| Formula | System | Method | Remark | Result |
|---|---|---|---|---|
| non-crystalline Si₃N₄ with 4.3 surface NH₂ and 4.3 surface NH per square nanometer | reaction [CH3O3S]* + Mo(CO)6 → [CH3O3S]Mo(CO)5* + CO at a full inhibitor layer of methanesulfonic acid (bound by MeSO3H + NH2* → CH3SO3* + NH3; 3.4 per nm²), 1.16 nm² surface unit cell, gas-phase pressure of 10 Pa | transition-state theory on ωB97M-V//r²SCAN+rVV10 | not checked against measurements; its edge-sharing tetrahedra may be unusually reactive; one patch of a glass that a learned potential made; the slab has a lower form; with estimated vibrations | Arrhenius activation energy of the reaction from the adsorbed state at 250 °C 1.29 eV; common logarithm of the forward reaction rate coefficient (per second, from the adsorbed state) at 250 °C 0.5; log10(k_−1/s⁻¹) for the reverse step at 250 °C 10.2; decadic logarithm of the reaction probability per incident molecule at 250 °C -9.9 |
| bare W(110) | reaction [O]* + MoCl5 → Cl* + [O]MoCl4 at a full inhibitor layer of butanoic acid (bound by nPrCOOH → C4H7O* + O* + ½ H2; 4.0 per nm²), 1.48 nm² cell, gas at 10 Pa | transition-state theory on rev-vdW-DF2//r²SCAN+rVV10 | not checked against measurements; an unconfirmed saddle; with estimated vibrations | Arrhenius activation energy of the reaction from the adsorbed state at 400 °C 0.17 eV; common logarithm of the forward reaction rate coefficient (per second, from the adsorbed state) at 400 °C 12.0; decadic logarithm of the reaction probability per incident molecule at 400 °C -5.2 |
| OH-terminated amorphous SiO₂ (4.1 OH nm⁻²) | reaction O-H* + Ru(cymene)(chd) → O-Ru(cymene)(chd·H)* (Ru(cymene)(chd) = (1,3-cyclohexadiene)(p-cymene)ruthenium) at a full inhibitor layer of bis(dimethylamino)dimethylsilane (bound by SiMe2(NMe2)2 + H* → SiC4H12N* + C2H7N; 2.1 per nm²), 1.45 nm² surface unit cell, gas-phase pressure of 10 Pa | transition-state theory on HSE06-D3(BJ)//r²SCAN+rVV10 | not checked against measurements; an unconfirmed saddle; one patch of a glass that a learned potential made; the slab has a lower form; with estimated vibrations | Arrhenius activation energy of the reaction from the adsorbed state at 250 °C 1.86 eV; common logarithm of the forward reaction rate coefficient (per second, from the adsorbed state) at 250 °C -6.0; log10(k_−1/s⁻¹) for the reverse step at 250 °C 11.6; log10 of the site-normalised forward rate (s⁻¹) at 250 °C, reverse step neglected -13.7 |
| amorphous Ta2O5 with 4.7 OH per nm² | reaction O-H* + MoCl5 → O-MoCl4* + HCl at a full inhibitor layer of acetic acid (bound by AcOH + OH* → C2H3O2* + H2O; 3.9 per nm²), less one molecule per cell,, 1.27 nm² cell, gas at 10 Pa | transition-state theory on r²SCAN+rVV10 | not checked against measurements; one patch of a glass that a learned potential made; the slab has a lower form; with estimated vibrations | Arrhenius activation energy of the reaction from the adsorbed state at 400 °C 1.16 eV; log10 of the prefactor of the reaction from the adsorbed state in s⁻¹ at 400 °C 13.2; common logarithm of the forward reaction rate coefficient (per second, from the adsorbed state) at 400 °C 4.5; log10(k_−1/s⁻¹) for the reverse step at 400 °C 6.9; decadic logarithm of the reaction probability per incident molecule at 400 °C -0.2 |
| amorphous HfO2 with 6.7 OH per nm² | reaction O-H* + HfCp(NMe2)3 → O-Hf(C5H5)(NMe2)2* + HNMe2 (HfCp(NMe2)3 = (cyclopentadienyl)tris(dimethylamido)hafnium) at a full inhibitor layer of 3-hexyne (bound by hexyne + H* → C6H11*; 2.5 per nm²), 1.19 nm² cell, gas at 10 Pa | transition-state theory on optB88-vdW//r²SCAN+rVV10 | not checked against measurements; a surface atom is drawn up, over an unknown barrier; an unconfirmed saddle; one patch of a glass that a learned potential made; with estimated vibrations | Arrhenius activation energy of the reaction from the adsorbed state at 250 °C 2.03 eV; common logarithm of the forward reaction rate coefficient (per second, from the adsorbed state) at 250 °C -11.5; log10(k_−1/s⁻¹) for the reverse step at 250 °C 6.8; decadic logarithm of the reaction probability per incident molecule at 250 °C -21.9 |
| model native oxide of W: a-WO₃, 4.1 OH nm⁻² | reaction O-H* + MoO2Cl2 → O-MoO2Cl* + HCl at a full inhibitor layer of (dimethylamino)trimethylsilane (bound by SiMe3(NMe2) + H* → SiC3H9* + C2H7N; 2.7 per nm²), 1.46 nm² surface unit cell, gas-phase pressure of 10 Pa | transition-state theory on optB88-vdW//r²SCAN+rVV10 | not checked against measurements; from a constrained structure, not a true saddle; one patch of a glass that a learned potential made; the products lie above the transition state; with estimated vibrations | Arrhenius activation energy of the reaction from the adsorbed state at 400 °C 1.39 eV; common logarithm of the forward reaction rate coefficient (per second, from the adsorbed state) at 400 °C 1.4; decadic logarithm of the reaction probability per incident molecule at 400 °C -12.5 |
| clean (0001) facet of Ru | reaction Ta(NMe2)5 → C10H29N5Ta* + H* (by C-H scission; Ta(NMe2)5 = pentakis(dimethylamido)tantalum) at a full inhibitor layer of bis(dimethylamino)dimethylsilane (bound by SiMe2(NMe2)2 → SiC6H17N2* + ½ H2; 1.9 per nm²), less one molecule per cell,, 1.57 nm² surface unit cell, gas-phase pressure of 10 Pa | transition-state theory on optB88-vdW//r²SCAN+rVV10 | not checked against measurements; with estimated vibrations | Arrhenius activation energy of the reaction from the adsorbed state at 250 °C 0.40 eV; common logarithm of the forward reaction rate coefficient (per second, from the adsorbed state) at 250 °C 5.8; log10(k_−1/s⁻¹) for the reverse step at 250 °C 8.7; decadic logarithm of the reaction probability per incident molecule at 250 °C -1.4 |
| clean TiN(100) surface | reaction [C4H9S]* + ZrCl4 → Cl* + [C4H9S]ZrCl3* at a full inhibitor layer of butanethiol (bound by BuSH → C4H9S* + ½ H2; 5.6 per nm²), less one molecule per cell,, 1.78 nm² surface unit cell, gas-phase pressure of 10 Pa | transition-state theory on optB88-vdW//r²SCAN+rVV10 | not checked against measurements; from a constrained structure, not a true saddle; its electronic state is in doubt; the reference layer relaxed to a lower form; with estimated vibrations | Arrhenius activation energy of the reaction from the adsorbed state at 250 °C 1.12 eV; common logarithm of the forward reaction rate coefficient (per second, from the adsorbed state) at 250 °C 0.4 |
| m-ZrO₂(1̄11) hydroxylated with 4.5 bridging OH nm⁻² | reaction O-H* + MoCl5 → O-MoCl4* + HCl at a full inhibitor layer of (dimethylamino)trimethylsilane (bound by SiMe3(NMe2) + H* → SiC3H9* + C2H7N; 3.0 per nm²), less one molecule per cell,, 1.33 nm² surface unit cell, gas-phase pressure of 10 Pa | transition-state theory on optB88-vdW//r²SCAN+rVV10 | not checked against measurements; from a constrained structure, not a true saddle; with estimated vibrations | Arrhenius activation energy of the reaction from the adsorbed state at 400 °C 0.42 eV; common logarithm of the forward reaction rate coefficient (per second, from the adsorbed state) at 400 °C 10.4; log10(k_−1/s⁻¹) for the reverse step at 400 °C 10.2; decadic logarithm of the reaction probability per incident molecule at 400 °C 0.0 |
| clean (110) facet of Mo | reaction Hf(NMe2)4 → C8H23HfN4* + H* (by C-H scission; Hf(NMe2)4 = tetrakis(dimethylamido)hafnium) at a full inhibitor layer of (dimethylamino)trimethylsilane (bound by SiMe3(NMe2) → SiC5H14N* + ½ H2; 2.0 per nm²), 1.54 nm² surface unit cell, gas-phase pressure of 10 Pa | transition-state theory on r²SCAN+rVV10 | not checked against measurements; an unconfirmed saddle; the inhibitors move aside, over an unknown barrier; with estimated vibrations | Arrhenius activation energy of the reaction from the adsorbed state at 250 °C 0.85 eV; log10 of the prefactor of the reaction from the adsorbed state in s⁻¹ at 250 °C 9.1; common logarithm of the forward reaction rate coefficient (per second, from the adsorbed state) at 250 °C 0.9; log10(k_−1/s⁻¹) for the reverse step at 250 °C 9.4; decadic logarithm of the reaction probability per incident molecule at 250 °C -13.2 |
| OH-terminated amorphous Al₂O₃ (7.2 OH nm⁻²) | reaction [C6H5N]H* + MoCp2H2 → [C6H5N]MoH(C5H5)2* + H2 (MoCp2H2 = bis(cyclopentadienyl)dihydridomolybdenum) at a full inhibitor layer of aniline (bound by aniline + OH* → C6H6N* + H2O; 4.5 per nm²), 1.11 nm² surface unit cell, gas-phase pressure of 10 Pa | transition-state theory on r²SCAN+rVV10 | not checked against measurements; from a constrained structure, not a true saddle; one patch of a glass that a learned potential made; the slab has a lower form; with estimated vibrations | Arrhenius activation energy of the reaction from the adsorbed state at 250 °C 6.37 eV; log10 of the prefactor of the reaction from the adsorbed state in s⁻¹ at 250 °C 12.3; common logarithm of the forward reaction rate coefficient (per second, from the adsorbed state) at 250 °C -49.1; decadic logarithm of the reaction probability per incident molecule at 250 °C -62.4 |
| OH-terminated amorphous TiO₂ (4.1 OH nm⁻²) | reaction O-H* + Hf(NMe2)4 → O-Hf(NMe2)3* + HNMe2 (Hf(NMe2)4 = tetrakis(dimethylamido)hafnium) at a full inhibitor layer of trimethoxy(propyl)silane (bound by Si(nPr)(OMe)3 + H* → SiC5H13O2* + CH4O; 2.0 per nm²), less one molecule per cell,, 1.46 nm² surface unit cell, gas-phase pressure of 10 Pa | transition-state theory on rev-vdW-DF2//r²SCAN+rVV10 | not checked against measurements; from a constrained structure, not a true saddle; one patch of a glass that a learned potential made; with estimated vibrations | Arrhenius activation energy of the reaction from the adsorbed state at 250 °C 0.18 eV; common logarithm of the forward reaction rate coefficient (per second, from the adsorbed state) at 250 °C 7.5; log10(k_−1/s⁻¹) for the reverse step at 250 °C 1.9; decadic logarithm of the reaction probability per incident molecule at 250 °C -4.3 |
| native copper oxide modeled as Cu₂O(100) with 5.6 bridging OH nm⁻² | reaction Ru(EtCp)2 → C14H17Ru* + H* (by C-H scission; Ru(EtCp)2 = bis(ethylcyclopentadienyl)ruthenium) at a full inhibitor layer of acetic acid (bound by AcOH + OH* → C2H3O2* + H2O; 5.6 per nm²), 1.43 nm² surface unit cell, gas-phase pressure of 10 Pa | transition-state theory on r²SCAN+rVV10 | not checked against measurements; a higher saddle may lie on the way; other bonds change too; with estimated vibrations | Arrhenius activation energy of the reaction from the adsorbed state at 250 °C 2.60 eV; log10 of the prefactor of the reaction from the adsorbed state in s⁻¹ at 250 °C 14.0; common logarithm of the forward reaction rate coefficient (per second, from the adsorbed state) at 250 °C -11.0; log10(k_−1/s⁻¹) for the reverse step at 250 °C 6.5; log10 of the site-normalised forward rate (s⁻¹) at 250 °C, reverse step neglected -20.1 |
| clean CoSi₂(111) terminated by a Si-Co-Si trilayer | reaction BuSH → SBu* + H* (by S-H scission; BuSH = butanethiol), 1.10 nm² surface unit cell, gas-phase pressure of 10 Pa | transition-state theory on rev-vdW-DF2//r²SCAN+rVV10 | this method missed its lab check on sticking probabilities | Arrhenius activation energy of the reaction from the adsorbed state at 250 °C 0.34 eV; common logarithm of the forward reaction rate coefficient (per second, from the adsorbed state) at 250 °C 10.0; log10(k_−1/s⁻¹) for the reverse step at 250 °C 0.9; decadic logarithm of the reaction probability per incident molecule at 250 °C 0.0 |
| Si(110), with one H on each top Si atom | reaction Si-H* + MoO2Cl2 → Si-MoO2Cl* + HCl, 1.25 nm² cell, gas at 10 Pa | transition-state theory on HSE06-D3(BJ)//r²SCAN+rVV10 | r2SCAN+rVV10 missed its lab check on sticking probabilities; a higher saddle may lie on the way; a spin crossing wasn't calculated; from a constrained structure, not a true saddle; with estimated vibrations | Arrhenius activation energy of the reaction from the adsorbed state at 250 °C 0.71 eV; common logarithm of the forward reaction rate coefficient (per second, from the adsorbed state) at 250 °C 5.0; decadic logarithm of the reaction probability per incident molecule at 250 °C -7.5 |
| clean (111) facet of Cu | reaction MeSH → SMe* + H* (by S-H scission; MeSH = methanethiol), 0.88 nm² surface unit cell, gas-phase pressure of 10 Pa | transition-state theory on rev-vdW-DF2//r²SCAN+rVV10 | this method missed its lab check on sticking probabilities | Arrhenius activation energy of the reaction from the adsorbed state at 250 °C 0.36 eV; common logarithm of the forward reaction rate coefficient (per second, from the adsorbed state) at 250 °C 9.6; log10(k_−1/s⁻¹) for the reverse step at 250 °C 4.6; decadic logarithm of the reaction probability per incident molecule at 250 °C -0.8 |